Computed values

MACE-MPA-0 (machine-learned potential) run on ZnScBi (space group P4/nmm) (remark: doubtful: it relaxed to a cell whose proportions differ from the given one's by over 8%) finished: G_Hill = 24.94 GPa, E_VRH = 59.28 GPa, C11 = 63.04 GPa, C12 = 16.82 GPa, C13 = 15.26 GPa, C33 = 64.55 GPa
PET-MAD-S 1.6+D3(BJ) (machine-learned potential) run on Ba3ZrTi2O9 (space group Pmm2), at 3 GPa finished: cell volume per atom = 13 A^3/atom
PBEsol run on CaIrO3-type Al2O3 (space group Cmcm), at 6 GPa finished: harmonic mean of the directional hole effective masses = 1.049 m_e
PBEsol run on VMn3Se6 (space group R-3), -0.8% biaxial strain in the (0001) plane finished: total magnetic moment per atom = 0.9 μB per atom
PBEsol run on Sc₂Cu₂Ga (space group P4/mbm), uniaxial [110] strain of +2.4%, laterally clamped (remark: doubtful) finished: DOS near EF (about ±0.2 eV) = 0.725 states/eV per atom, E_strained − E_unstrained = 4.315 meV per atom
LDA run on Sc₃TaCo₄ (space group P4/mmm), biaxial ε∥ = -1%, (001) plane finished: DOS near EF (about ±0.2 eV) = 0.823 states/eV per atom
rev-vdW-DF2 run on Ga4TeS3 (space group Pm), +1.12% shear strain between [100] and [010] finished: conduction-band effective mass = 0.18 m_e
LDA run on MnInAl₂ (space group I4/mmm) (remark: without LO-TO splitting) finished: highest phonon wavenumber at q = 0 (without LO–TO splitting) = 333 cm⁻¹
PBEsol run on MgCrRh₂ (space group P4/mmm) finished: DOS near EF (about ±0.2 eV) = 0.864 states/eV per atom, average electron speed at the Fermi level = 2.195 10⁵ m/s, spin polarization ratio near the Fermi energy = 74.22 %, G_Hill = 64.04 GPa, E_VRH = 169.7 GPa, C11 = 242.1 GPa
vdW-DF2 run on Ga₄AlBAs₆ (space group P3m1) finished: cell volume per atom = 24 A^3/atom
MACE-MPA-0 (machine-learned potential) run on TiFe₃PtNi (space group Amm2) finished: lowest optical phonon frequency at Γ (imaginary shown as negative) = 119.3 cm⁻¹
HSE06 run on TaPt3 (space group I4/mmm) finished: incompressibility = 287 GPa
PBEsol run on B₇N₂P₅ (space group I4̄m2) finished: harmonic mean of the directional hole effective masses = 0.306 m_e, median energy of optical transitions = 6.391 eV
PBEsol run on Cu₄NpO₅ (space group I4/m) finished: G_Hill = 11.74 GPa, E_VRH = 34.38 GPa, C11 = 225.4 GPa, C12 = 186.9 GPa, C13 = 138.6 GPa, C33 = 146.5 GPa
r2SCAN run on Mg₂LuSbO₆ (space group C2/m) finished: ρ = 6.228 g cm⁻³, ⟨dNN⟩ = 1.998 Å, lattice parameter a = 9.463 Å, length of lattice vector b = 5.665 Å, cell parameter along the c axis = 5.260 Å, β angle of the conventional unit cell = 123.4 °
LDA run on Zr₂ZnAl (space group Pmmm) (remark: without LO-TO splitting) finished: highest phonon wavenumber at q = 0 (without LO–TO splitting) = 300 cm⁻¹
r2SCAN+D3(BJ) run on Ni₃GeSe₂ (space group P6₃/mmc) finished: DOS near EF (about ±0.4 eV) = 0.660 states/eV per atom
SevenNet-l3i5 (machine-learned potential) run on ordered Ge₂.₅Si₀.₅C₂ (space group Imm2), at a pressure of 9 GPa finished: cell volume per atom = 13 A^3/atom
HSE06 run on beta-uranium disilicide, biaxial ε∥ = +3%, (101̄0) plane finished: total magnetic moment per atom = 0.7 μB per atom
LDA run on TiNi₂Au (space group P4/mmm) finished: DOS near EF (about ±0.2 eV) = 1.457 states/eV per atom, average electron speed at the Fermi level = 1.621 10⁵ m/s
TASK run on Hf2NbSe2Te4 (space group P3m1), +4.5% biaxial strain in the (0001) plane, other dimensions held finished: DOS near EF (about ±0.2 eV) = 0.294 states/eV per atom
PET-MAD-S 1.6 (machine-learned potential) run on Ca₂AgCuS₂F₂ (space group P4̄m2) finished: cell volume per atom = 16 A^3/atom
PBEsol run on TiMnO₄ (space group P2₁/c), biaxial ε∥ = -1%, (001) plane finished: total magnetic moment per atom = 0.0 μB per atom
r2SCAN run on La2VNiO6 (space group R-3), -0.5% biaxial strain in the (0001) plane (remark: not the ground state) finished: computed Eg = 0.6 eV
HSE06 run on PbCd₄Se₅ (space group R3m) (remark: doubtful: it includes the strain energy of another functional's geometry) finished: formation enthalpy = -0.7 eV atom⁻¹
PBEsol+DMFT run on ZnNi₅ (space group Cmmm), uniaxial [100] strain of +3%, laterally clamped finished: maximum dynamically screened moment of a d shell in the paramagnetic state = 0.267 μB, largest instantaneous d-shell moment m_inst = 1.017 μB, quasi-particle mass in units of the bare band mass = 2.147
Hartree-Fock run on Cu2TlAlSe4 (space group I-42m) finished: computed lowest direct bandgap = 6.421 eV
HSE06 run on Mg3Al2P4 (space group C2/c) finished: cell volume per atom = 20 A^3/atom
SevenNet-0+D3(BJ) (machine-learned potential) run on ordered Mg₀.₅Hg₀.₅GeP₂ (space group I4̄), under uniaxial strain of -2.4% in the [001] direction finished: cell volume per atom = 22 A^3/atom
HSE03 run on RuIr₃ (space group Pm3̄m), same cell size and shape as ZrIr₃ finished: DOS near EF (about ±0.2 eV) = 0.805 states/eV per atom, average electron speed at the Fermi level = 7.332 10⁵ m/s
HSE06 run on Nb₂Ru₇Co₃ (space group Pm) finished: computed Eg = 0.0 eV
r2SCAN run on ordered Cs₂KSb₀.₅P₀.₅ (space group P6̄m2) finished: incompressibility = 12 GPa